Relaxed structures from a DFT study of Ge on As's site in Ga3AlAs4 (P-43m)

They can include metastable forms and reference structures, such as a clean host or a free molecule. Learned potentials proposed many of the starting structures, and made any amorphous part.

A periodic cell (Al6As23Ga18Ge, charge -1), relaxed in r2SCAN:
48
Lattice="-5.6712 -5.6712 5.6712 -5.6712 5.6712 5.6712 -5.6712 0 -11.3425" pbc="T T T"
Ga -8.492 0.006 -8.512
As -9.903 -1.404 -7.092
As -7.078 1.436 -7.097
Al -5.671 0.005 -5.688
Ga -8.499 2.831 -5.675
Ga -8.541 -2.865 -5.635
Ge -9.939 -4.27 -4.271
As -7.081 -1.404 -4.271
As -9.921 1.417 -4.256
As -12.753 -1.406 -4.242
Ga -11.294 -2.859 -2.874
Ga -2.838 0.003 -2.85
Ga -5.688 -2.827 -2.834
Ga -14.171 0.004 -2.826
Ga -8.507 -0.011 -2.837
Ga -11.336 2.833 -2.835
As -9.941 -1.4 -1.407
As -4.252 -1.418 -1.419
As -12.757 1.436 -1.415
As -7.086 1.417 -1.421
As -9.911 4.251 -1.413
Ga -8.501 -2.825 -0.017
Al -17.006 -0.003 -0.001
Al -11.356 0.006 0.006
Al -5.668 0.003 -0.007
Ga -8.518 2.824 0.002
As -9.919 -4.253 1.399
As -12.759 -1.42 1.429
As -7.084 -1.41 1.414
As -9.936 1.416 1.428
As -4.24 1.413 1.397
As -7.087 4.245 1.411
Ga -11.336 -2.839 2.823
Ga -5.667 -2.822 2.847
Ga -14.214 0.033 2.804
Ga -8.508 0.001 2.836
Ga -5.657 2.824 2.821
As -7.092 -4.264 4.241
As -4.259 4.242 4.242
As -9.924 -1.417 4.254
As -12.755 1.404 4.258
As -7.084 1.417 4.25
Ga -8.486 -2.826 5.667
Al -11.341 0.003 5.676
Al -5.666 -0.004 5.668
Ga -8.512 2.825 5.677
As -9.932 1.414 7.1
As -7.09 4.245 7.077

A periodic cell (Al6As23Ga18Ge, charge +1), relaxed in r2SCAN with forces of up to 0.13 eV/Å left:
48
Lattice="-5.6712 -5.6712 5.6712 -5.6712 5.6712 5.6712 -5.6712 0 -11.3425" pbc="T T T"
Ga -8.484 0.016 -8.499
As -9.91 -1.384 -7.096
As -7.07 1.435 -7.091
Ga -8.496 -2.819 -5.664
Al -5.647 0.028 -5.674
Ga -8.502 2.796 -5.678
Al -11.336 5.557 -5.646
As -7.069 -1.372 -4.272
As -9.922 1.415 -4.254
Ge -9.906 -4.164 -4.243
As -12.782 4.222 -4.229
Ga -11.358 -2.824 -2.859
Ga -5.678 -2.808 -2.847
Ga -8.502 -0.003 -2.834
Ga -2.809 -0.016 -2.817
Ga -11.346 2.796 -2.833
Ga -5.65 2.807 -2.835
As -7.148 -4.243 -1.486
As -15.57 -1.435 -1.428
As -9.938 -1.386 -1.413
As -4.254 -1.413 -1.411
As -12.781 1.434 -1.422
As -7.078 1.418 -1.41
As -9.948 4.227 -1.403
Ga -8.51 -2.816 -0.019
Al -11.367 0.019 -0.01
Al -5.653 0.006 0.014
Ga -8.509 2.813 0.01
As -9.875 -4.248 1.422
As -12.728 -1.456 1.392
As -7.082 -1.408 1.413
As -9.952 1.422 1.423
As -4.223 1.426 1.408
As -7.082 4.252 1.414
Ga -5.656 -2.815 2.842
Ga -14.202 -0.13 2.789
Ga -8.524 -0.002 2.815
Ga -5.666 2.816 2.819
As -9.926 -1.411 4.247
As -7.095 1.421 4.237
As -7.028 -4.237 4.308
Al -11.371 -0.005 5.639
Ga -8.497 -2.81 5.675
Al -5.672 0.007 5.663
Ga -8.516 2.811 5.668
As -7.102 -1.374 7.092
As -9.971 1.421 7.071
Ga -8.522 0.02 8.499

A periodic cell (Al6As23Ga18Ge, charge +1, atomic moments summing to 1.1 μB), relaxed in r2SCAN with forces of up to 0.15 eV/Å left:
48
Lattice="-5.6712 -5.6712 5.6712 -5.6712 5.6712 5.6712 -5.6712 0 -11.3425" pbc="T T T"
As -7.092 -1.409 -9.91
Ga -8.51 0.002 -8.496
As -9.923 -1.435 -7.075
As -7.125 1.418 -7.051
Ga -8.453 -2.885 -5.71
Al -11.34 -0.016 -5.661
Al -5.674 0.007 -5.671
Ga -8.531 2.838 -5.652
As -7.088 -1.431 -4.264
As -9.924 1.406 -4.255
Ge -9.923 -4.22 -4.239
As -12.765 -1.423 -4.247
Ga -11.315 2.839 -2.859
Ga -11.39 -2.884 -2.821
Ga -5.65 -2.82 -2.837
Ga -8.512 -0.023 -2.845
Ga -2.842 -0.006 -2.849
Ga -5.666 2.829 -2.835
As -12.721 1.41 -1.458
As -7.071 -4.227 -1.411
As -15.589 -1.404 -1.417
As -9.933 -1.432 -1.427
As -4.249 -1.405 -1.411
As -7.096 1.413 -1.433
As -9.93 4.272 -1.424
Al -0.055 -0.02 -0.051
Ga -8.507 -2.826 -0.001
Al -11.334 0 -0.011
Al -5.671 0.012 0
Ga -8.495 2.831 -0.003
As -9.923 -4.249 1.409
As -12.747 -1.418 1.402
As -7.088 -1.404 1.412
As -9.93 1.421 1.41
As -4.245 1.417 1.418
As -7.08 4.262 1.412
Ga -5.671 -2.823 2.825
Ga -8.508 0.009 2.827
Ga -5.676 2.828 2.829
Ga -14.115 -0.018 2.859
As -7.104 -4.227 4.237
As -9.926 -1.409 4.246
As -7.077 1.412 4.261
Ga -8.518 -2.822 5.669
Al -11.329 0.001 5.672
Ga -8.501 2.834 5.662
As -9.925 1.433 7.088
Ga -8.508 0.004 8.493

A periodic cell (Al6As23Ga18Ge, charge +3), relaxed in r2SCAN:
48
Lattice="-5.6712 -5.6712 5.6712 -5.6712 5.6712 5.6712 -5.6712 0 -11.3425" pbc="T T T"
As -7.08 -1.39 -9.875
Ga -8.521 -0.002 -8.474
As -9.93 -1.464 -7.054
As -7.161 1.407 -7.005
Ga -8.388 -2.912 -5.761
Al -5.676 0.005 -5.653
Al -11.34 -0.036 -5.648
Ga -8.556 2.842 -5.622
As -7.091 -1.46 -4.253
Ge -9.914 -4.176 -4.217
As -12.763 -1.448 -4.245
As -9.92 1.386 -4.249
Ga -2.846 -0.012 -2.854
Ga -11.277 2.843 -2.874
Ga -11.446 -2.916 -2.774
Ga -8.506 -0.042 -2.844
Ga -5.659 2.83 -2.823
As -12.679 1.395 -1.491
As -7.051 -4.193 -1.397
As -9.919 -1.459 -1.434
As -15.567 -1.384 -1.407
As -4.236 -1.391 -1.402
As -7.097 1.414 -1.445
As -9.936 4.3 -1.429
Ga -8.502 -2.83 0.021
Al -11.306 -0.001 -0.02
Al -5.667 0.021 0.007
Ga -8.464 2.832 0.002
As -9.927 -4.242 1.416
As -12.734 -1.408 1.383
As -7.086 -1.392 1.413
As -9.917 1.432 1.402
As -4.241 1.418 1.436
As -7.066 4.28 1.419
Ga -5.671 -2.82 2.808
Ga -8.504 0.016 2.825
Ga -5.685 2.822 2.831
Ga -11.282 2.855 2.844
Ga -14.016 -0.062 2.929
As -7.113 -4.193 4.228
As -9.922 -1.398 4.246
As -7.063 1.413 4.277
Al -5.795 5.614 5.55
Ga -8.54 -2.825 5.671
Al -11.303 0.004 5.683
Ga -8.482 2.841 5.659
As -9.904 1.453 7.093
Ga -8.497 0.001 8.479

A periodic cell (Al6As23Ga18Ge, atomic moments summing to 0.6 μB), relaxed in r2SCAN with forces of up to 0.17 eV/Å left:
48
Lattice="-5.6712 -5.6712 5.6712 -5.6712 5.6712 5.6712 -5.6712 0 -11.3425" pbc="T T T"
Ga -8.491 0.014 -8.506
As -9.911 -1.391 -7.1
As -7.08 1.435 -7.093
Ga -8.524 -2.841 -5.667
Al -5.659 0.014 -5.68
Ga -8.497 2.815 -5.668
Al -11.344 5.624 -5.665
As -7.079 -1.396 -4.275
As -9.923 1.414 -4.256
Ge -9.9 -4.214 -4.24
As -12.765 4.239 -4.243
Ga -11.343 -2.846 -2.873
Ga -5.685 -2.821 -2.839
Ga -8.504 -0.009 -2.839
Ga -2.822 -0.006 -2.834
Ga -11.335 2.816 -2.831
Ga -5.655 2.816 -2.841
As -15.579 -1.423 -1.417
As -9.941 -1.401 -1.417
As -4.253 -1.416 -1.417
As -12.764 1.434 -1.42
As -7.082 1.413 -1.415
As -9.926 4.235 -1.402
Ga -8.505 -2.825 -0.021
Al -11.358 0.009 -0.001
Al -5.66 0.005 0.003
Ga -8.512 2.816 0.009
As -9.899 -4.252 1.409
As -12.739 -1.44 1.415
As -7.086 -1.409 1.409
As -9.942 1.417 1.427
As -4.234 1.424 1.404
As -7.083 4.248 1.415
Ga -5.661 -2.816 2.838
Ga -14.211 -0.058 2.794
Ga -8.515 -0.002 2.827
Ga -5.662 2.826 2.828
As -12.786 1.409 4.223
As -7.089 1.421 4.247
As -7.063 -4.244 4.27
As -9.928 -1.414 4.252
Ga -8.496 -2.816 5.67
Al -11.356 0.001 5.658
Al -5.671 0.002 5.665
Ga -8.513 2.824 5.673
As -7.097 -1.389 7.093
As -9.95 1.416 7.085
Ga -8.507 0.016 8.508

A periodic cell (Al6As23Ga18Ge, charge +2, atomic moments summing to 0.6 μB), relaxed in r2SCAN with forces of up to 0.11 eV/Å left:
48
Lattice="-5.6712 -5.6712 5.6712 -5.6712 5.6712 5.6712 -5.6712 0 -11.3425" pbc="T T T"
As -7.098 -1.419 -9.891
Ga -8.504 0.007 -8.488
As -9.926 -1.425 -7.078
As -7.116 1.421 -7.05
Ga -8.441 -2.865 -5.719
Al -11.344 -0.013 -5.666
Al -5.662 0.015 -5.664
Ga -8.529 2.819 -5.653
As -7.085 -1.416 -4.263
As -9.924 1.403 -4.254
Ge -9.911 -4.176 -4.227
Ga -11.315 2.82 -2.856
Ga -11.407 -2.868 -2.823
Ga -5.647 -2.812 -2.838
Ga -8.509 -0.022 -2.841
Ga -2.83 -0.015 -2.838
Ga -5.657 2.816 -2.83
As -12.734 1.413 -1.459
As -7.101 -4.218 -1.442
As -15.572 -1.409 -1.419
As -9.933 -1.422 -1.425
As -4.248 -1.4 -1.408
As -7.091 1.414 -1.428
As -9.944 4.262 -1.418
Ga -8.509 -2.823 -0.001
Al -11.341 0.007 -0.015
Al -5.662 0.013 0.011
Ga -8.491 2.824 0.003
As -9.904 -4.245 1.418
As -12.735 -1.433 1.388
As -7.089 -1.398 1.411
As -9.939 1.428 1.408
As -4.234 1.422 1.422
As -7.077 4.264 1.414
Ga -5.669 -2.817 2.82
Ga -8.519 0.009 2.816
Ga -5.678 2.82 2.825
Ga -14.109 -0.088 2.857
As -9.928 -1.405 4.243
As -7.078 -4.212 4.262
As -7.082 1.417 4.254
Al -5.739 5.592 5.613
Ga -8.522 -2.816 5.672
Al -11.342 -0.002 5.658
Ga -8.503 2.826 5.66
As -7.101 -1.407 7.093
As -9.944 1.437 7.078
Ga -8.517 0.012 8.485

A periodic cell (Al6As23Ga18Ge, charge +2, atomic moments summing to 1.7 μB), relaxed in r2SCAN with forces of up to 0.17 eV/Å left:
48
Lattice="-5.6712 -5.6712 5.6712 -5.6712 5.6712 5.6712 -5.6712 0 -11.3425" pbc="T T T"
As -7.107 1.407 -7.079
Ga -8.446 -2.804 -5.722
Al -5.662 0.012 -5.676
Ga -8.524 2.842 -5.66
As -9.922 1.409 -4.259
Ge -9.921 -4.254 -4.247
As -7.078 -1.418 -4.24
Ga -2.846 -0.019 -2.85
Ga -11.314 2.841 -2.854
Ga -11.402 -2.804 -2.803
Ga -8.501 0.009 -2.839
Ga -5.659 2.827 -2.827
As -7.063 -4.236 -1.406
As -15.588 -1.41 -1.421
As -9.9 -1.428 -1.423
As -4.25 -1.408 -1.415
As -12.738 1.41 -1.434
As -7.083 1.421 -1.423
As -9.929 4.262 -1.416
Al -0.076 -0.033 -0.055
Ga -8.499 -2.842 0.008
Al -11.334 0.004 -0.004
Al -5.676 -0.003 -0.002
Ga -8.486 2.83 0.002
As -9.921 -4.251 1.417
As -12.739 -1.424 1.402
As -7.086 -1.413 1.412
As -1.435 -1.427 1.434
As -9.912 1.417 1.412
As -4.259 1.418 1.418
As -7.083 4.263 1.416
Ga -5.677 -2.841 2.819
Ga -8.501 -0.007 2.829
Ga -2.842 0.001 2.833
Ga -11.316 2.83 2.831
Ga -5.688 2.828 2.826
Ga -14.113 -0.024 2.871
As -7.113 -4.232 4.233
As -9.924 -1.409 4.248
As -4.277 -1.427 4.254
As -7.087 1.416 4.252
Ga -8.528 -2.839 5.668
Al -11.327 -0.012 5.678
Al -5.673 0.005 5.671
Ga -8.509 2.822 5.653
As -7.102 -1.412 7.07
As -9.927 1.426 7.081
Ga -8.516 0.014 8.505

A periodic cell (Al12As47Ga36Ge, atomic moments summing to 0.6 μB), relaxed in r2SCAN:
96
Lattice="5.6712 11.3425 5.6712 5.6712 5.6712 -11.3425 -5.6712 11.3425 -5.6712" pbc="T T T"
As 1.423 15.583 -12.768
Ga 2.825 14.169 -11.35
Al -0.003 17.001 -11.363
Ga 2.831 19.843 -11.366
Al 5.666 28.341 -11.345
As 4.242 9.922 -9.925
As 1.405 12.751 -9.933
As -1.425 15.587 -9.934
As 4.246 15.589 -9.937
As 1.406 18.423 -9.944
As 4.243 21.259 -9.935
Ga 5.701 8.493 -8.553
Ga 2.822 11.34 -8.516
Ga -0.012 14.17 -8.512
Ga 5.661 14.171 -8.513
Ga 2.83 17.012 -8.523
Ga 5.668 19.841 -8.517
Ga 2.83 22.678 -8.517
Ga 5.668 25.517 -8.513
As 4.26 7.087 -7.105
As 1.409 9.916 -7.097
As 7.076 9.923 -7.099
As 4.245 12.748 -7.094
As -1.431 12.759 -7.082
As 1.41 15.59 -7.103
As 7.08 15.59 -7.101
As 4.251 18.422 -7.097
As 1.411 21.26 -7.097
As 7.081 21.258 -7.094
As 4.25 24.091 -7.095
Ga 2.83 8.497 -5.684
Al -0.019 11.329 -5.674
Al 5.663 11.332 -5.678
Ga 2.824 14.171 -5.677
Ga 8.492 14.164 -5.676
Al -0.004 17.005 -5.678
Al 5.665 17.003 -5.678
Ga 2.832 19.841 -5.677
Ga 8.512 19.839 -5.678
Al 5.665 22.673 -5.676
Ga -2.875 14.166 -5.636
As 1.411 7.078 -4.266
As 4.24 9.918 -4.263
Ge -4.278 12.721 -4.281
As 7.07 12.746 -4.264
As 1.4 12.752 -4.266
As -1.423 15.596 -4.265
As 4.245 15.589 -4.26
As 9.903 15.573 -4.268
As 1.41 18.418 -4.271
As 7.082 18.421 -4.267
As 4.245 21.261 -4.258
As -1.424 9.911 -4.249
Ga -2.877 11.371 -2.879
Ga 2.829 5.668 -2.848
Ga -0.007 8.497 -2.847
Ga 5.666 8.5 -2.848
Ga 2.821 11.34 -2.842
Ga -0.021 14.171 -2.839
Ga 5.664 14.168 -2.84
Ga 2.826 17.008 -2.839
Ga 8.51 17.009 -2.843
Ga -0.005 19.834 -2.849
Ga 5.665 19.838 -2.842
Ga 2.828 22.681 -2.829
As 1.42 4.25 -1.427
As -1.421 7.075 -1.422
As 4.251 7.077 -1.427
As 1.407 9.917 -1.426
As -1.427 12.739 -1.428
As 4.246 12.75 -1.421
As 1.41 15.587 -1.426
As 7.084 15.588 -1.428
As -1.424 18.421 -1.424
As 4.249 18.42 -1.42
As 1.403 21.245 -1.438
Al -0.008 5.657 -0.008
Ga 2.831 8.5 -0.01
Al -0.013 11.341 -0.015
Al 5.664 11.331 -0.005
Ga 2.826 14.169 -0.001
Ga 8.499 14.166 -0.006
Al -0.008 17.002 -0.008
Al 5.667 17 -0.005
Ga 2.829 19.847 -0.002
As 1.405 7.082 1.404
As 4.243 9.918 1.41
As 1.403 12.743 1.402
As 7.077 12.749 1.412
As 4.249 15.586 1.412
As 1.407 18.417 1.407
Ga 2.829 5.668 2.83
Ga 2.828 11.345 2.828
Ga 5.665 14.167 2.843
Ga 2.829 17.005 2.83
As 4.245 12.738 4.245

A periodic cell (Al12As47Ga36Ge, charge -1), relaxed in r2SCAN:
96
Lattice="5.6712 11.3425 5.6712 5.6712 5.6712 -11.3425 -5.6712 11.3425 -5.6712" pbc="T T T"
Ge 1.398 18.418 -15.613
Ga 0.002 14.193 -14.174
As 4.251 12.758 -12.76
As 1.43 15.601 -12.757
As 4.248 24.098 -12.764
Al -0.006 17.009 -11.357
Ga 2.834 19.854 -11.362
Ga 2.851 8.508 -11.34
Ga 2.823 14.173 -11.347
As 4.254 9.929 -9.913
As 7.083 12.748 -9.928
As 1.41 12.756 -9.931
As -1.42 15.599 -9.93
As 4.251 15.595 -9.933
As 1.415 18.431 -9.939
As 4.253 21.269 -9.931
Ga 2.848 5.671 -8.502
Ga 5.705 8.47 -8.542
Ga -2.831 11.342 -8.493
Ga 2.828 11.339 -8.518
Ga -0.006 14.171 -8.516
Ga 5.668 14.174 -8.513
Ga 2.83 17.012 -8.515
Ga 5.671 19.852 -8.508
Ga 2.836 22.683 -8.506
As 4.253 7.102 -7.085
As 1.412 9.928 -7.089
As 7.067 9.932 -7.084
As -1.415 12.775 -7.09
As 4.25 12.756 -7.093
As 1.413 15.594 -7.093
As 7.083 15.591 -7.089
As 4.254 18.426 -7.093
As 1.41 21.266 -7.091
As 7.089 21.266 -7.087
As 4.253 24.103 -7.09
Ga -2.832 8.522 -5.668
Ga 2.826 8.498 -5.677
Al -5.668 11.345 -5.667
Al -0.016 11.338 -5.677
Al 5.665 11.34 -5.67
Ga 2.828 14.17 -5.674
Ga 8.498 14.168 -5.664
Al 0 17.012 -5.676
Al 5.674 17.013 -5.672
Ga 2.837 19.85 -5.676
Al 5.669 22.682 -5.676
Ga -2.873 14.139 -5.636
As 1.41 7.085 -4.259
As 4.246 9.922 -4.258
As 1.4 12.759 -4.255
As -1.414 15.603 -4.275
As 4.251 15.595 -4.261
As 9.915 15.586 -4.265
As 1.422 18.424 -4.267
As 7.093 18.428 -4.257
As 4.253 21.269 -4.257
As -1.415 9.929 -4.24
As 7.075 12.753 -4.249
Ga -2.874 11.385 -2.874
Ga 0.001 2.837 -2.82
Ga 2.822 5.668 -2.842
Ga -0.006 8.502 -2.845
Ga 5.666 8.5 -2.843
Ga 2.825 11.341 -2.84
Ga -0.021 14.183 -2.836
Ga 5.666 14.179 -2.834
Ga -2.837 16.996 -2.837
Ga 2.835 17.012 -2.835
Ga 0.005 19.838 -2.843
Ga 5.672 19.847 -2.839
As 1.428 4.257 -1.416
As 4.248 7.085 -1.421
As 1.409 9.924 -1.419
As -1.415 12.747 -1.414
As 4.249 12.755 -1.416
As 1.41 15.598 -1.418
As 7.084 15.597 -1.418
As 4.251 18.432 -1.417
As 1.405 21.257 -1.427
Al -0.007 5.658 -0.006
Ga 2.829 8.502 -0.001
Al -0.003 11.346 -0.002
Al 5.67 11.342 0.003
Ga 2.833 14.181 0.001
Ga 8.502 14.175 0.002
Al -0.002 17.019 -0.001
Al 5.666 17.012 -0.002
As 4.253 9.921 1.413
As 1.411 12.76 1.412
As 7.085 12.756 1.423
As 4.255 15.595 1.418
As 1.414 18.437 1.415
Ga 2.827 11.342 2.828
Ga 2.832 17.015 2.832
As 4.242 12.744 4.243

A periodic cell (Al6As23Ga18Ge, charge +1, net moment 2 μB), relaxed in HSE06 with forces of up to 0.13 eV/Å left:
48
Lattice="-5.6712 -5.6712 5.6712 -5.6712 5.6712 5.6712 -5.6712 0 -11.3425" pbc="T T T"
As -7.095 -1.412 -9.903
Ga -8.516 -0.001 -8.492
As -9.934 -1.44 -7.072
As -7.132 1.413 -7.05
Ga -8.43 -2.87 -5.724
Al -5.681 0.009 -5.668
Ga -8.531 2.836 -5.651
As -7.086 -1.429 -4.252
As -9.926 1.404 -4.257
Ge -9.925 -4.195 -4.228
Ga -11.317 2.836 -2.86
Ga -11.413 -2.866 -2.808
Ga -8.51 -0.012 -2.841
Ga -2.838 -0.005 -2.845
Ga -5.663 2.829 -2.832
As -12.715 1.403 -1.459
As -7.077 -4.223 -1.413
As -15.582 -1.406 -1.42
As -9.924 -1.434 -1.43
As -4.246 -1.406 -1.415
As -7.086 1.412 -1.429
As -9.941 4.275 -1.426
Ga -8.509 -2.825 0.005
Al -11.323 0 -0.014
Al -5.667 0.008 0
Ga -8.49 2.835 -0.01
As -9.923 -4.252 1.411
As -12.735 -1.425 1.39
As -7.088 -1.404 1.411
As -9.923 1.426 1.407
As -4.25 1.417 1.422
As -7.083 4.261 1.413
Ga -5.672 -2.824 2.819
Ga -8.509 0.008 2.827
Ga -11.318 2.849 2.835
Ga -5.68 2.83 2.831
Ga -14.091 -0.044 2.866
As -7.096 -4.223 4.243
As -9.928 -1.409 4.248
As -7.084 1.415 4.256
Al -5.736 5.63 5.609
Ga -8.523 -2.824 5.67
Al -11.335 -0.002 5.67
Al -5.677 -0.009 5.678
Ga -8.502 2.835 5.662
As -7.1 -1.42 7.086
As -9.927 1.428 7.083
Ga -8.506 0.007 8.49

A periodic cell (Al6As23Ga18Ge, net moment 1 μB), relaxed in HSE06 with forces of up to 0.16 eV/Å left:
48
Lattice="-5.6712 -5.6712 5.6712 -5.6712 5.6712 5.6712 -5.6712 0 -11.3425" pbc="T T T"
Ga -8.498 0.016 -8.504
As -7.085 1.426 -7.085
Ga -8.514 -2.833 -5.685
Al -5.66 0.007 -5.675
Ga -8.497 2.817 -5.665
As -7.082 -1.403 -4.268
As -9.922 1.414 -4.255
Ge -9.883 -4.194 -4.225
As -12.767 4.239 -4.233
Ga -11.366 -2.839 -2.867
Ga -5.678 -2.824 -2.843
Ga -8.503 -0.006 -2.839
Ga -2.821 -0.006 -2.83
Ga -11.332 2.817 -2.83
Ga -5.657 2.819 -2.837
As -7.114 -4.258 -1.451
As -15.574 -1.419 -1.414
As -9.934 -1.412 -1.426
As -4.256 -1.414 -1.415
As -12.758 1.425 -1.426
As -7.083 1.413 -1.416
As -9.926 4.231 -1.4
Ga -8.507 -2.828 -0.017
Al -11.352 0.001 -0.007
Al -5.665 0.007 0.004
Ga -8.507 2.82 0.009
As -9.902 -4.255 1.414
As -12.734 -1.444 1.411
As -7.089 -1.412 1.409
As -9.938 1.412 1.419
As -4.242 1.425 1.41
As -7.081 4.254 1.414
Ga -5.661 -2.816 2.832
Ga -14.204 -0.07 2.798
Ga -8.513 0.001 2.827
Ga -5.668 2.834 2.832
As -9.925 -1.414 4.249
As -4.246 -1.393 4.239
As -7.088 1.42 4.248
As -7.064 -4.236 4.273
Ga -8.504 -2.815 5.674
Al -11.354 0.002 5.654
Al -5.668 0.005 5.665
Ga -8.51 2.829 5.667
Al -5.687 5.616 5.672
As -7.101 -1.386 7.084
As -9.946 1.419 7.08
Ga -8.507 0.017 8.503

A periodic cell (Al6As23Ga18Ge, charge -1), relaxed in HSE06:
48
Lattice="-5.6712 -5.6712 5.6712 -5.6712 5.6712 5.6712 -5.6712 0 -11.3425" pbc="T T T"
Ga -8.492 0.006 -8.512
As -9.903 -1.404 -7.092
As -7.078 1.436 -7.097
Al -5.671 0.005 -5.688
Ga -8.499 2.831 -5.675
Ga -8.541 -2.865 -5.635
Ge -9.939 -4.27 -4.271
As -7.081 -1.404 -4.271
As -9.921 1.417 -4.256
As -12.753 -1.406 -4.242
Ga -11.294 -2.859 -2.874
Ga -2.838 0.003 -2.85
Ga -5.688 -2.827 -2.834
Ga -14.171 0.004 -2.826
Ga -8.507 -0.011 -2.837
Ga -11.336 2.833 -2.835
As -9.941 -1.4 -1.407
As -4.252 -1.418 -1.419
As -12.757 1.436 -1.415
As -7.086 1.417 -1.421
As -9.911 4.251 -1.413
Ga -8.501 -2.825 -0.017
Al -17.006 -0.003 -0.001
Al -11.356 0.006 0.006
Al -5.668 0.003 -0.007
Ga -8.518 2.824 0.002
As -9.919 -4.253 1.399
As -12.759 -1.42 1.429
As -7.084 -1.41 1.414
As -9.936 1.416 1.428
As -4.24 1.413 1.397
As -7.087 4.245 1.411
Ga -11.336 -2.839 2.823
Ga -5.667 -2.822 2.847
Ga -14.214 0.033 2.804
Ga -8.508 0.001 2.836
Ga -5.657 2.824 2.821
As -7.092 -4.264 4.241
As -4.259 4.242 4.242
As -9.924 -1.417 4.254
As -12.755 1.404 4.258
As -7.084 1.417 4.25
Ga -8.486 -2.826 5.667
Al -11.341 0.003 5.676
Al -5.666 -0.004 5.668
Ga -8.512 2.825 5.677
As -9.932 1.414 7.1
As -7.09 4.245 7.077

A periodic cell (Al6As23Ga18Ge, charge +3), relaxed in HSE06 with forces of up to 0.13 eV/Å left:
48
Lattice="-5.6712 -5.6712 5.6712 -5.6712 5.6712 5.6712 -5.6712 0 -11.3425" pbc="T T T"
As -7.119 -1.446 -9.85
As -9.953 -1.443 -7.056
As -7.15 1.386 -7.013
Ga -8.279 -2.776 -5.831
Al -5.625 0.038 -5.651
Al -11.356 -0.003 -5.649
Ga -8.549 2.814 -5.626
Ge -9.95 -3.764 -4.317
As -9.914 1.379 -4.252
As -7.037 -1.407 -4.247
Ga -11.279 2.809 -2.875
Ga -8.48 -0.002 -2.844
Ga -2.826 -0.026 -2.834
Ga -5.638 2.811 -2.823
Ga -11.542 -2.789 -2.707
As -12.678 1.38 -1.489
As -7.064 -4.192 -1.43
As -15.555 -1.415 -1.413
As -9.885 -1.446 -1.437
As -4.236 -1.417 -1.401
As -7.077 1.412 -1.426
As -9.949 4.252 -1.411
Ga -8.491 -2.831 0.028
Al -11.296 0.007 -0.012
Al -5.671 -0.004 -0.006
Ga -8.469 2.819 0.017
As -9.888 -4.244 1.428
As -12.709 -1.45 1.359
As -7.079 -1.406 1.416
As -9.897 1.402 1.408
As -4.262 1.4 1.43
As -7.068 4.264 1.422
Ga -5.668 -2.825 2.809
Ga -8.491 -0.005 2.844
Ga -11.267 2.843 2.814
Ga -5.683 2.816 2.829
Ga -2.86 0.015 2.853
Ga -13.891 -0.27 3.076
As -9.926 -1.41 4.249
As -7.086 -4.18 4.278
As -7.079 1.412 4.267
Al -5.953 5.403 5.44
Ga -8.565 -2.824 5.695
Al -11.333 -0.005 5.667
Ga -8.513 2.812 5.666
As -7.138 -1.401 7.087
As -9.943 1.431 7.084
Ga -8.54 0.044 8.492

A periodic cell (Al6As23Ga18Ge, charge +2, net moment 3 μB), relaxed in HSE06:
48
Lattice="-5.6712 -5.6712 5.6712 -5.6712 5.6712 5.6712 -5.6712 0 -11.3425" pbc="T T T"
As -7.111 -1.432 -9.901
As -7.108 1.397 -7.075
Ga -8.397 -2.742 -5.774
Al -5.654 0.016 -5.672
Ga -8.527 2.837 -5.657
As -9.923 1.407 -4.258
Ge -9.916 -4.252 -4.245
As -7.071 -1.41 -4.236
Ga -11.318 2.837 -2.859
Ga -8.501 0.017 -2.842
Ga -2.849 -0.02 -2.848
Ga -5.653 2.826 -2.822
Ga -11.449 -2.742 -2.744
As -7.064 -4.234 -1.405
As -15.581 -1.422 -1.428
As -9.894 -1.414 -1.413
As -4.255 -1.412 -1.416
As -12.74 1.401 -1.439
As -7.083 1.42 -1.428
As -9.94 4.247 -1.411
Ga -8.498 -2.841 0.013
Al -11.33 0.014 0.004
Al -5.68 -0.002 -0.006
Ga -8.479 2.824 0.007
As -9.917 -4.249 1.416
As -12.735 -1.431 1.39
As -7.086 -1.417 1.412
As -9.91 1.416 1.418
As -4.266 1.418 1.409
As -7.085 4.263 1.414
Ga -5.678 -2.841 2.815
Ga -8.496 -0.004 2.832
Ga -2.847 0.013 2.821
Ga -11.311 2.831 2.831
Ga -5.695 2.824 2.822
Ga -14.067 -0.087 2.924
As -7.108 -4.233 4.237
As -9.922 -1.411 4.247
As -4.282 -1.417 4.245
As -7.086 1.416 4.256
Ga -8.515 2.824 5.648
Al -5.782 5.582 5.574
Ga -8.533 -2.84 5.666
Al -11.325 -0.017 5.678
Al -5.672 0.012 5.671
As -7.106 -1.408 7.063
As -9.93 1.426 7.08
Ga -8.525 0.016 8.501

A periodic cell (Al6As23Ga18Ge, charge +1), relaxed in HSE06:
48
Lattice="-5.6712 -5.6712 5.6712 -5.6712 5.6712 5.6712 -5.6712 0 -11.3425" pbc="T T T"
Ga -8.496 0.027 -8.502
As -9.912 -1.384 -7.097
As -7.072 1.429 -7.092
Ga -8.467 -2.789 -5.683
Al -5.636 0.036 -5.675
Ga -8.499 2.79 -5.675
Al -11.357 5.504 -5.653
As -7.056 -1.362 -4.273
As -9.922 1.407 -4.257
Ge -9.889 -4.104 -4.228
As -12.792 4.208 -4.21
Ga -5.675 -2.802 -2.854
Ga -11.388 -2.795 -2.846
Ga -8.501 0.001 -2.837
Ga -2.804 -0.017 -2.808
Ga -11.344 2.786 -2.833
Ga -5.646 2.806 -2.831
As -7.165 -4.241 -1.506
As -15.558 -1.442 -1.427
As -9.937 -1.385 -1.412
As -4.254 -1.416 -1.408
As -12.776 1.427 -1.422
As -7.08 1.416 -1.413
As -9.955 4.213 -1.402
Ga -8.514 -2.812 -0.019
Al -11.359 0.024 -0.005
Al -5.662 0.006 0.009
Ga -8.505 2.814 0.012
As -9.866 -4.248 1.425
As -12.719 -1.469 1.381
As -7.083 -1.416 1.412
As -9.945 1.42 1.429
As -4.233 1.425 1.404
As -7.083 4.255 1.413
Ga -5.653 -2.81 2.842
Ga -14.196 -0.18 2.786
Ga -8.515 0 2.818
Ga -5.672 2.822 2.82
As -9.925 -1.413 4.242
As -7.092 1.418 4.241
As -7.01 -4.232 4.33
Al -11.376 -0.008 5.629
Ga -8.505 -2.805 5.681
Al -5.673 0.007 5.665
Ga -8.52 2.809 5.664
As -7.115 -1.366 7.091
As -9.981 1.42 7.067
Ga -8.53 0.032 8.497
